Q: What does HSE give for Zn<sub>2</sub>TeO<sub>3</sub>Br<sub>2</sub> (space group Pccn)?
A: The computed band gap is 4.55 eV.

Task: estimate the r²SCAN+rVV10 result for KHCl<sub>2</sub> (space group Pnnm).
Answer: computed band gap 6.22 eV

Q: What does r²SCAN give for Pd<sub>2</sub>BaH<sub>4</sub> (space group I4/mmm)?
A: The computed band gap is 0.00 eV.

Task: estimate the G0W0 with spin-orbit coupling result for rhombohedral NbLiO<sub>3</sub> (space group R3c).
Answer: computed band gap 5.33 eV
Experiment gives it a band gap of 4.0 eV (approximate).

Q: What does r²SCAN give for Ti<sub>3</sub>Ga<sub>2</sub>Ca<sub>3</sub>O<sub>12</sub> (space group Ia-3d)?
A: The computed band gap is 4.49 eV.

Task: estimate the r²SCAN+rVV10 result for As<sub>2</sub>Se<sub>3</sub> (space group C2).
Answer: computed band gap 0.89 eV
In the lab, As2Se3 (phase not stated) shows an optical gap of 1.78 eV (single crystal, 298 K, photon energy where absorption coefficient is 100 cm-1).

Task: estimate the r²SCAN result for ReCdCO<sub>6</sub> (space group P-1).
Answer: computed band gap 3.63 eV

Task: estimate the r²SCAN result for Nb<sub>2</sub>BiLaO<sub>8</sub> (space group C2).
Answer: computed band gap 3.87 eV

Q: What does HSE give for Na<sub>2</sub>CO<sub>3</sub> (space group C2/c)?
A: The computed band gap is 6.12 eV.

Task: estimate the DD-r²SCANH with spin-orbit coupling result for LiBiC<sub>2</sub>O<sub>6</sub> (space group P2<sub>1</sub>/m).
Answer: computed band gap 5.56 eV

Task: estimate the HSE result for Al<sub>2</sub>BiLaO<sub>6</sub> (space group R3).
Answer: computed band gap 4.61 eV

Q: What does HSE give for ZnPb<sub>2</sub>TeO<sub>6</sub> (space group Fm-3m)?
A: The computed band gap is 2.86 eV.